Computed values

[r²SCAN+rVV10] clean C54-TiSi2(001), H2 adsorbed on a full inhibitor layer of butylphosphonic acid (bound by BuPO3H2 → PC4H10O3* + H*; 3.8 per nm²), in-plane cell area 1.57 nm² (remark: the slab has a lower form): d(H_ads–O_surf), shortest = 2.49 Å, net Bader charge on the adsorbed molecule = -0.01 e